First-principles data

r2SCAN gives Pt2Ga3 intermetallic (P-3m1, No. 164) ((0001) plane strained biaxially by +1.5%) a ρλ figure of merit for c-axis transport of 22.39 10⁻¹⁶ Ω m², a strain-induced change in total energy of 3.513 meV atom⁻¹ and a mean in-plane stress (negative in compression) of 2.413 GPa.
PBEsol gives the calcium tin antimonide CaSn2Sb2 (P-3m1, No. 164) (at the lattice parameters of CaZn2Sb2) a ρλ figure of merit for c-axis transport of 12.79 10⁻¹⁶ Ω m².
r2SCAN predicts that rutile-type IrO2 has a ρλ figure of merit for c-axis transport of 16.06 10⁻¹⁶ Ω m².
vdW-DF-cx gives HfB2 (P6/mmm) (on the lattice of AlB2) a ρλ figure of merit for c-axis transport of 22.44 10⁻¹⁶ Ω m².
PBEsol gives LaCo2B2 (I4/mmm) (+1% uniaxial strain along [001]) a ρλ figure of merit for c-axis transport of 11.02 10⁻¹⁶ Ω m², a strain-induced change in total energy of 0.633 meV atom⁻¹ and a uniaxial tensile stress (negative in compression) of 1.601 GPa.
PBEsol predicts that AuCu3-type ScGa3 ((111) plane strained biaxially by -1.5%) has a ρλ figure of merit for c-axis transport of 8.926 10⁻¹⁶ Ω m², a strain-induced change in total energy of 3.827 meV atom⁻¹ and a mean in-plane stress (negative in compression) of -2.400 GPa.
PBEsol predicts that the lanthanum rhodium boride LaRh3B2 (P6/mmm, No. 191) has a ρλ figure of merit for c-axis transport of 5.094 10⁻¹⁶ Ω m².
r2SCAN predicts that B2 ZrRu (Pm-3m, No. 221) ((001) plane strained biaxially by +1.5%) has a ρλ figure of merit for c-axis transport of 17.98 10⁻¹⁶ Ω m², a strain-induced change in total energy of 9.224 meV atom⁻¹ and a mean in-plane stress (negative in compression) of 5.695 GPa.
PBEsol gives WC-type VN a ρλ figure of merit for c-axis transport of 55.94 10⁻¹⁶ Ω m².
PBEsol predicts that niccolite (NiAs) has a ρλ figure of merit for c-axis transport of 7.713 10⁻¹⁶ Ω m².
r2SCAN predicts that α-Ta2C (P-3m1) has a ρλ figure of merit for c-axis transport of 19.70 10⁻¹⁶ Ω m².
LDA predicts that hcp Zn (P63/mmc) has a ρλ figure of merit for c-axis transport of 8.407 10⁻¹⁶ Ω m².
PBEsol predicts that Ti2VCN2 (I4mm, No. 107) (at the lattice parameters of Ti2HfCN2) has a ρλ figure of merit for c-axis transport of 26.14 10⁻¹⁶ Ω m².
PBEsol gives InAuPdAg (P3m1) a ρλ figure of merit for c-axis transport of 13.02 10⁻¹⁶ Ω m².
r2SCAN gives α′-Ag3In (Pm-3m, No. 221) ((001) plane strained biaxially by -0.5%) a ρλ figure of merit for c-axis transport of 9.351 10⁻¹⁶ Ω m².
PBEsol predicts that NbSiAs (P4/nmm, No. 129) (external pressure of 6 GPa) has a ρλ figure of merit for c-axis transport of 42.28 10⁻¹⁶ Ω m².
PBEsol predicts that TiTaAg2 (P-6m2) has a ρλ figure of merit for c-axis transport of 14.74 10⁻¹⁶ Ω m², a VRH Poisson's ratio of 0.358, a longitudinal acoustic velocity (polycrystalline average) of 4.322 km/s, a vt (polycrystal) of 2.032 km/s and a Debye temperature from elastic constants of 266.1 K.
r2SCAN gives Pt2Al3 intermetallic (P-3m1, No. 164) (ε_[0001] = +0.5%, uniaxial) a ρλ figure of merit for c-axis transport of 28.38 10⁻¹⁶ Ω m², a strain-induced change in total energy of 0.331 meV atom⁻¹ and a uniaxial tensile stress (negative in compression) of 1.300 GPa.
PBEsol predicts that the tantalum titanium carbide Ta3TiC2 (P3m1, No. 156) has a ρλ figure of merit for c-axis transport of 13.31 10⁻¹⁶ Ω m².
PBE gives the tantalum titanium carbide TaTiC2 (P4/mmm, No. 123) (superlattice period 1 + 1) a ρλ figure of merit for c-axis transport of 9.392 10⁻¹⁶ Ω m².
r2SCAN predicts that B2 MgPd ((001) plane strained biaxially by -1%) has a ρλ figure of merit for c-axis transport of 8.397 10⁻¹⁶ Ω m² and a mean in-plane stress (negative in compression) of 1.305 GPa.
r2SCAN gives YNi2Si2 (I4/mmm) a ρλ figure of merit for c-axis transport of 8.422 10⁻¹⁶ Ω m².
r2SCAN predicts that ordered Ta0.5Nb0.5B (P-6m2, No. 187) (at the lattice parameters of TaNbC2) has a ρλ figure of merit for c-axis transport of 23.93 10⁻¹⁶ Ω m².
PBEsol gives LaPt5 intermetallic (P6/mmm, No. 191) a ρλ figure of merit for c-axis transport of 7.196 10⁻¹⁶ Ω m².
r2SCAN predicts that the molybdenum ruthenium nitride MoRuN (P4/nmm, No. 129) (at the lattice parameters of TaRuN) has a ρλ figure of merit for c-axis transport of 18.56 10⁻¹⁶ Ω m².
r²SCAN+D3(BJ)-ATM predicts that the aluminum nitride Al2N (I4_1/amd, No. 141) has a ρλ figure of merit for c-axis transport of 22.52 10⁻¹⁶ Ω m².
r2SCAN gives RuO2 (P42/mnm) (+0.5% uniaxial strain along [001]) a ρλ figure of merit for c-axis transport of 16.01 10⁻¹⁶ Ω m², a strain-induced change in total energy of 0.336 meV atom⁻¹ and a uniaxial tensile stress (negative in compression) of 2.192 GPa.
r2SCAN gives the platinum silicide Pt2Si3 (P-3m1, No. 164) a ρλ figure of merit for c-axis transport of 10.61 10⁻¹⁶ Ω m².
PBEsol predicts that TiWMoC2 (R3m) has a ρλ figure of merit for c-axis transport of 8.274 10⁻¹⁶ Ω m².
r2SCAN predicts that ordered W0.8Mo0.2 (R-3m, No. 166) has a ρλ figure of merit for c-axis transport of 8.372 10⁻¹⁶ Ω m².
r2SCAN predicts that the magnesium nickel phosphide Mg2Ni3P (R-3m, No. 166) has a ρλ figure of merit for c-axis transport of 6.008 10⁻¹⁶ Ω m².
PBEsol predicts that the lutetium gold germanide LuAuGe (P6_3mc, No. 186) (at the lattice parameters of LaAuGe) has a ρλ figure of merit for c-axis transport of 33.57 10⁻¹⁶ Ω m².